Calculated properties

| crystal | space group | case | theory | remark | result |
|---|---|---|---|---|---|
| wurtzite GaN with Li on 2.08% of the cation sites and Ti on 4.17% of the cation sites | - | stress-free, one quasi-random Ga45Ti2LiN48 cell | r2SCAN | not checked against measurements | v<sub>L</sub> along c at constant D 7.98 km/s |
| monoclinic HfO<sub>2</sub>, space group P21/c, doped with scandium (6.25% of cation sites) and containing 1.56% compensating oxygen vacancies | - | in-plane lattice fixed to the polar phase's (001) plane at +2% biaxial strain, most stable orientation of this phase, one Hf<sub>30</sub>Sc<sub>2</sub>O<sub>63</sub> special quasirandom structure | PBEsol | not checked against measurements | ⟨ε^S⟩, static relative permittivity 18.0; strain-clamped static permittivity along the film normal, with both the long axis and the twofold axis in the plane of the film 20.3; average high-frequency dielectric constant ε<sub>∞</sub> 4.90; smallest principal component of the clamped static dielectric tensor 15.3; intermediate principal static dielectric constant at constant strain 18.2; largest principal static dielectric constant at fixed strain 20.4 |
| α-cristobalite SiO<sub>2</sub>(101) with a single-silanol density of 4.9 nm⁻² | - | band of the Si-O stretch of O bonded to Ru and Si (mixed with the motion of the slab's own bonds; one mode per cell) at the reacting site after the step O-H* + RuCp2 → O-Ru(C5H5)* + CpH, 1.6 nm² supercell | r2SCAN+rVV10 | such values missed their lab check in r2SCAN+rVV10; the product may have lower forms | wave number (harmonic) 1016 1/cm; harmonic frequency ω of the deuterated analog (D for H) 1014 1/cm |
| Co at the (11-21)[1-100] symmetric tilt boundary in hexagonal close-packed Ru | - | replacing Ru, 1.19 solute atoms per nm² | PBEsol | the functionals differ on the solute's moment | magnetic moment at the Co solute site 0.64 μ_B |
| selenium–indium neutral-atom pair in isolation | - | minimum-energy electronic state among those found | scalar-relativistic r2SCAN | - | E<sub>HOMO</sub> at R = 0.8 Å -2.19 eV; E<sub>HOMO</sub> at R = 0.9 Å -2.43 eV; E<sub>HOMO</sub> at R = 1 Å -2.83 eV; E<sub>HOMO</sub> at R = 1.1 Å -3.27 eV; E<sub>HOMO</sub> at R = 1.2 Å -3.68 eV; E<sub>HOMO</sub> at R = 1.3 Å -4.07 eV |
| magnesia (MgO) | #225 | under uniaxial tension along [111], all other stress components relaxed | PBEsol | past the first instability in r2SCAN | true stress in tension at 32.5% strain 70.0 GPa; true stress in tension at 35% strain 71.1 GPa; true stress in tension at 37.5% strain 72.0 GPa; true stress in tension at 40% strain 72.5 GPa; true stress in tension at 42.5% strain 72.2 GPa; true stress in tension at 45% strain 72.2 GPa |
| the reaction SiCl2N(CH3)2* → N(CH3)2* + SiCl2* on Si-terminated TiSi(210) (axes b < c < a) | - | - | optB88-vdW//rev-vdW-DF2 | not checked against measurements | surface reaction energy ΔE, each adsorbate in its own cell 0.44 eV |
| gas-phase reaction SiI3CH2CHCH2 → CH2CHCH2 + SiI3 | - | - | optB88-vdW//PBE0-D3(BJ) | not checked against measurements | enthalpy of reaction at 298 K 248.9 kJ mol⁻¹ |